Crystal & Case & Method & Remark & α$_{iso}$ (static, electronic) [Å3] \\
\hline
gaseous SiFBr2 & name: dibromofluorosilyl radical & ωB97M-V without VV10//ωB97X-D3(BJ) & not checked against measurements & 10.6 \\
gaseous AlH3 & name: aluminium trihydride & ωB97M-V without VV10//ωB97X-D3(BJ) & not checked against measurements & 4.71 \\
gaseous MnF4 & name: manganese tetrafluoride & ωB97M-V without VV10//ωB97X-D3(BJ) & not checked against measurements & 5.17 \\
gaseous B(OH) & name: hydroxoboron & ωB97M-V without VV10//ωB97X-D3(BJ) & not checked against measurements & 3.86 \\
gaseous Ru(CO)3(N2) & name: tricarbonyl(dinitrogen)ruthenium & ωB97M-V without VV10//ωB97X-D3(BJ) & not checked against measurements & 15.4 \\
gaseous As(NMe2)2 & name: bis(dimethylamido)arsenic & ωB97M-V without VV10//ωB97X-D3(BJ) & not checked against measurements & 16.0 \\
gaseous Nb(NMe2)4 & name: tetrakis(dimethylamido)niobium & ωB97M-V without VV10//ωB97X-D3(BJ) & not checked against measurements & 28.2 \\
gaseous B(OH)3 & name: trihydroxyborane & ωB97M-V without VV10//ωB97X-D3(BJ) & not checked against measurements & 4.18 \\
gaseous SnH & name: tin monohydride & ωB97M-V without VV10//ωB97X-D3(BJ) & not checked against measurements & 8.50 \\
gaseous SiH(vinyl) & name: hydrido(vinyl)silicon & ωB97M-V without VV10//ωB97X-D3(BJ) & not checked against measurements & 8.98 \\
gaseous Mo(NCMe)2 & name: bis(acetonitrile)molybdenum & ωB97M-V without VV10//ωB97X-D3(BJ) & not checked against measurements & 31.7 \\
gaseous [LiH]2 & name: lithium hydride dimer & ωB97M-V without VV10//ωB97X-D3(BJ) & not checked against measurements & 5.33 \\
gaseous InMe2(hfac) & name: (hexafluoroacetylacetonato)dimethylindium & ωB97M-V without VV10//ωB97X-D3(BJ) & not checked against measurements & 19.9 \\
gaseous CHI3 & name: triiodomethane & ωB97M-V without VV10//ωB97X-D3(BJ) & not checked against measurements & 17.1 \\
gaseous Mo(O2CH) & name: (formato)molybdenum & ωB97M-V without VV10//ωB97X-D3(BJ) & not checked against measurements & 11.1 \\
gaseous GeF2Cl & name: chlorodifluorogermyl radical & ωB97M-V without VV10//ωB97X-D3(BJ) & not checked against measurements & 6.63 \\